DFT results

Within r2SCAN, Ge3SiC2 (space group No. 156) (under an applied pressure of 0.5 GPa) is found to have an a-axis lattice constant of 3.048 Å, a c-axis lattice parameter of 11.52 Å, a mass per unit volume of 4.835 g/cm^3 and a ⟨dNN⟩ of 1.977 Å.

An atomically thin sheet of TiSnSe4 (ε_biax = +1.5% in plane) was studied in r2SCAN, where its calculated E_gap equals 0.00 eV.

Within revPBE, LiBiO3 (lithium bismuthate) (space group No. 167) is found to have a shear modulus (VRH average) of 49.55 GPa, a Young's modulus (Voigt–Reuss–Hill average) of 124.7 GPa, an elastic constant C11 of 158.3 GPa, an elastic constant C12 of 58.30 GPa and an elastic constant C13 of 55.84 GPa.

Within PBEsol+U, SrMgNi4O8 (space group No. 119) (moments aligned ferromagnetically) is found to have an electron band mass of 1.42 m_e.